crystal, case, functional, remark, "piezoelectric modulus d33,f of a laterally clamped film along the surface normal [pm/V]"
wurtzite ZnO with 8.33% Cd on the cation sublattice, "(0001) film, +3% epitaxial strain, one Zn₄₄Cd₄O₄₈ SQS supercell, single-domain state", PBEsol, "the same calculation in r2SCAN+rVV10 missed its lab check; the gap is narrow, which makes responses unsure", 11.91